DFT-r2SCAN gives MgCN2 (P63/mmc) a mean atomic volume of 10.9 A^3/atom.
HSE06 with spin–orbit coupling predicts that conduction electrons in cubic ZrPbO3 has a S (600 K, doping 1e+18 cm⁻³) of -536 μV/K, a S (600 K, doping 1e+19 cm⁻³) of -339 μV/K, a S (600 K, doping 1e+20 cm⁻³) of -158 μV/K and a S (600 K, doping 1e+21 cm⁻³) of -48 μV/K.